Simulation summary

DFT-r2SCAN predicts that Ac1 Pd2 Sr1 in Amm2 has a hyperbolic bandwidth of 0.00 eV and an average interband contribution to Im(ε) in the 800–2500 nm range of 20.